Calculated properties

Boltzmann equation in PET-MAD, on a structure that the potential relaxed and DFT didn't gives PbBa3S in #62 (temperature: 300) a relative coherence contribution to the lattice thermal conductivity at 300 K (BTE, machine-learned potential) of 13 %, a 4-phonon scattering normalised by total scattering for heat-transporting modes at 300 K (phonon Boltzmann equation, MLFF) of 17 % and a Λ_50 at 300 K (phonon BTE, MLIP) of 13.3 nm.